DFT results

Crystal	Space group	System	Method	Result
Bi2FeSbO8	Cmmm	(001) surface, ending in half a plane of FeO2 over Bi	r2SCAN	outward shift δz of outer Fe atoms with respect to mid-slab -0.58 Å; outward shift δz of outer O atoms with respect to mid-slab 0.03 Å
BaBi<sub>2</sub>O<sub>6</sub>	P-31m	(10-10) slab, a half-occupied layer of BaO<sub>2</sub> termination above Bi	r2SCAN	outward shift δz of outer O atoms with respect to mid-slab -0.01 Å; outward shift δz of outer Ba atoms with respect to mid-slab -0.22 Å
FeS<sub>6</sub>F<sub>2</sub>	P-1	(011) slab, S termination above S and F	r²SCAN+rVV10	outward shift δz of outer S atoms with respect to mid-slab -0.01 Å
C9H4MnN2O4	P21/c	(10-3) surface, ending in O (out of C3ONH) over H (out of COH2), C (out of MnC2ON), CH (out of C2OH), CO (out of C2OH), MnCON (out of MnC2ON), COH (out of COH2), C3ONH, 2 C, C3NH (out of C3ONH) and COH2	r²SCAN+rVV10	outward shift δz of outer O atoms with respect to mid-slab -0.08 Å